Formula, Case, Method, Remark, Result
CH2OH on O/Mo(110) at an O precoverage of 8.0 atoms/nm², surface cell area 1.12 nm², RPBE//rev-vdW-DF2, the same calculation in rev-vdW-DF2 missed its lab check on clean surfaces, "E_form (ref. CH4(g), H2O(g), H2(g)) 1.74 eV; adsorption energy difference from the bare surface (positive if weaker) 0.41 eV"
OOH adsorbed on CO-precovered Rh(111) with 9.9 CO per nm², surface cell area 1.01 nm², RPBE//rev-vdW-DF2, the same calculation in rev-vdW-DF2 missed its lab check on clean surfaces; an adsorbed state may be short-lived, formation energy referenced to gas-phase H2O and H2 4.50 eV